DFT results

DFT-r2SCAN run on MgGa3 in Pm-3m, No. 221 finished: zz component of the Mg electric-field-gradient tensor in its principal axis system = 0.00 ×10²¹ V/m², zz component of the Ga electric-field-gradient tensor in its principal axis system = 2.52 ×10²¹ V/m², asymmetry parameter η of the Ga EFG tensor = 0.00, magnitude of e²qQ/h at the Ga site = 10.4 MHz, maximum gallium nuclear quadrupole resonance (NQR) frequency = 5.21 MHz
DFT-r2SCAN run on BaMgRuIn2 in P4/mmm, 99Ru Mössbauer spectrum finished: Ru isomer shift relative to Ru metal = -0.42 mm/s, electric quadrupole interaction parameter eQV_zz for ruthenium = 0.03 mm/s
r2SCAN + SOC run on Ti2FeCoRh2Al2 in P-4m2, No. 115 finished: magnetocrystalline anisotropy constant = 0.16 MJ/m³, anisotropy energy E_ani = 0.10 meV per magnetic atom
r2SCAN+rVV10 run on Ba4IrAuBr2 in P2/m, No. 10 finished: plasma frequency ωp = 2.65 eV, Fermi velocity vF (rms) = 3.83 ×10⁵ m/s, product of electrical resistivity ρ and carrier mean free path λ = 28.1 ×10⁻¹⁶ Ω m², minimum plasma frequency = 1.38 eV, Drude plasma energy (maximum over directions) = 3.20 eV, ρλ along the most favorable axis = 20.5 ×10⁻¹⁶ Ω m²
r2SCAN+rVV10 run on Sn3Sb2Se in P21/c, No. 14 finished: ⟨V_Bader⟩(Sn) = 24.9 Å³, ⟨V_Bader⟩(Sb) = 31.6 Å³, ⟨V_Bader⟩(Se) = 29.8 Å³
DFT-r2SCAN run on Zr5Bi3S in P63/mcm, No. 193 finished: theoretical band gap including spin-orbit coupling = 0.00 eV
DFT-HSE06 run on Cs2TlPb2F7 in C2/m finished: theoretical E_gap = 4.09 eV
r2SCAN+rVV10 run on LaCoB in P4/nmm, No. 129 finished: local magnetic moment on La = 0.08 μ_B
r2SCAN+rVV10 run on Eu5Sn2As6 in Pbam, No. 55 finished: perceptual lightness L* = 66, a* value = 1, b* = -4, CIELAB chroma = 4
DFT-r2SCAN run on Pd8Al2Ge in Immm, No. 71 finished: ⟨V_Bader⟩(Pd) = 17.3 Å³, ⟨V_Bader⟩(Al) = 6.1 Å³, ⟨V_Bader⟩(Ge) = 13.1 Å³
DFT-r2SCAN run on Sr4Au2N in I4/mmm, No. 139 finished: small-sphere absorption in water over the 400–700 nm range = 34 μm²/μm³, small-sphere absorption in water over the 700–1350 nm range = 12 μm²/μm³
r2SCAN+rVV10 run on C26H36N2O6P2 in P-1, No. 2 finished: 2p-projected electron count per O site in the occupied bands = 4.7, occupied O 2p band center relative to the valence band maximum = -3.58 eV, 2p-projected electron count per N site in the occupied bands = 3.8, occupied N 2p band center relative to the valence band maximum = -4.38 eV